Task: estimate the r²SCAN+rVV10 result for the reaction O-Sn(NMe2)3* + N2H4 → O-Sn(NMe2)2(NHNH2)* + HNMe2 (co-reactant's ligand exchange; following O-H* + Sn(NMe2)4 → O-Sn(NMe2)3* + HNMe2; the grafted Sn is bonded to one O of the surface) on (101) surface of α-cristobalite SiO2 with 4.9 Q³ silanols per nm² (1.63 nm² cell).
Answer: vacuum-aligned highest occupied eigenvalue of the initial slab -5.10 eV, pre-reaction slab LUMO (vs. vacuum) -1.63 eV, slab HOMO energy vs. vacuum after reaction (any gas-phase product removed) -5.37 eV and lowest unoccupied orbital energy of the slab on the vacuum scale after the step, once any gaseous product has left -1.90 eV